First-principles data

- Al5Sb4Bi in I-4m2: DFT-PBE softest optical mode frequency at q = 0 (negative if unstable) 41.72 cm-1
- YSc2In2N5 in Imm2, ε_biax = -2% in the (001) plane: DFT (LDA) softest optical mode frequency at q = 0 (negative if unstable) 103.5 cm-1
- ZrNbN2 in P-6m2, -0.5% biaxial strain in the (0001) plane: DFT-PBEsol softest optical mode frequency at q = 0 (negative if unstable) 166.4 cm-1
- Sb2SC in P63/mmc: MACE-MPA-0 (machine-learned potential) softest optical mode frequency at q = 0 (negative if unstable) -165.8 cm-1
- hcp Ag in P63/mmc, -3% biaxial strain in the (0001) plane, other dimensions held: DFT (LDA) softest optical mode frequency at q = 0 (negative if unstable) 76.66 cm-1
- Na2TaNbO6 in R3: DFT (LDA) softest optical mode frequency at q = 0 (negative if unstable) 85.36 cm-1
- CoRuCu4 in P4/mmm: SevenNet-0 (machine-learned potential) (remark: doubtful: it relaxed to a cell whose proportions differ from the given one's by over 8%) softest optical mode frequency at q = 0 (negative if unstable) 95.27 cm-1
- Sr2HfSnO6 in C2/m, at 4 GPa: DFT-PBEsol softest optical mode frequency at q = 0 (negative if unstable) 77.24 cm-1, mean electronic dielectric constant ε_∞ 4.245, zero-frequency electronic refractive index (directional average) 2.060
- ordered Cd0.2Zn0.8S in I-4m2: DFT-PBE softest optical mode frequency at q = 0 (negative if unstable) 47.18 cm-1
- In3I2Br in P-6m2: DFT (LDA) softest optical mode frequency at q = 0 (negative if unstable) 34.56 cm-1
- SnSi5 in P3m1: DFT (LDA) softest optical mode frequency at q = 0 (negative if unstable) 69.70 cm-1
- ordered Sn0.3Si0.2Ge0.5 in R3m: GFN1-xTB (tight binding) softest optical mode frequency at q = 0 (negative if unstable) 26.12 cm-1
- FeCl2 in R-3m: rev-vdW-DF2 softest optical mode frequency at q = 0 (negative if unstable) 147.9 cm-1
- AlPO4 in I-4: MACE-MPA-0 (machine-learned potential) softest optical mode frequency at q = 0 (negative if unstable) 106.8 cm-1
- Lu3Sc5Se in P-62m: PET-OMat-S (machine-learned potential) softest optical mode frequency at q = 0 (negative if unstable) 65.39 cm-1
- 4H-Ge in P63/mmc, +1.8% shear strain between [1-100] and [11-20]: PET-MAD-S 1.6 (machine-learned potential) softest optical mode frequency at q = 0 (negative if unstable) 47.76 cm-1
- Si6GeSn5 in P3m1: DFT-PBE softest optical mode frequency at q = 0 (negative if unstable) 35.70 cm-1
- HfGeO4 in Cmmm: DFT-PBE softest optical mode frequency at q = 0 (negative if unstable) 138.1 cm-1, mean electronic dielectric constant ε_∞ 4.709, zero-frequency electronic refractive index (directional average) 2.170
- MgCd2ZnS4 in R3m: DFT-PBEsol softest optical mode frequency at q = 0 (negative if unstable) 33.68 cm-1
- AgO in P42/mmc: PET-OMAD-S (machine-learned potential) softest optical mode frequency at q = 0 (negative if unstable) 114.1 cm-1
- Al4Sb3P in P-43m: DFT-r2SCAN softest optical mode frequency at q = 0 (negative if unstable) 76.31 cm-1
- cubic perovskite SrZrO3: rigid-ion Morse (force field) softest optical mode frequency at q = 0 (negative if unstable) 93.06 cm-1
- MgCdZnTe3 in P3m1: DFT-PBEsol softest optical mode frequency at q = 0 (negative if unstable) 29.24 cm-1
- B2 ScRu, ε_biax = +1.5% in the (001) plane: DFT-r2SCAN softest optical mode frequency at q = 0 (negative if unstable) 208.4 cm-1